Compound	Space group	Case	Method	Remark	E_surf [J/m2]
Y3Pd3Ag2	P6_3/mcm	(10-11) surface plane, 6.6 Å thick layer	PET-OMAD-S (machine-learned potential)	-	1.3
Mn4CuS8	F-43m	(001) surface plane, 4.6 Å thick layer	HSE06 hybrid DFT	not the ground state; doubtful: it includes the strain energy of another functional's geometry	0.3